Computed values

| Formula | Space group | System | Functional | Remark | Magnetic moment [μ_B/atom] |
|---|---|---|---|---|---|
| KCoCl3 | P63/mmc | (10-10) surface, 11.8 Å film | SCAN+rVV10 | - | 0.60 |
| FePt₂Ni₈ | C2/m | - | r²SCAN | - | 0.87 |
| TiCo₅ | Cmmm | - | r²SCAN+SOC | doubtful | 1.14 |
| LiCrGe₂O₆ | C2/c | - | HISS | - | 0.30 |